Within ωB97M-V//ωB97X-D3(BJ), gaseous ClNO (name: nitrosyl chloride) is found to have a N 2p character of the excess-electron orbital in the fragmented anion of 63 %, an O 2p character of the excess-electron orbital in the fragmented anion of 36 % and a ⟨r²⟩^(1/2) of the extra electron's orbital in the dissociated anion of 1.1 Å.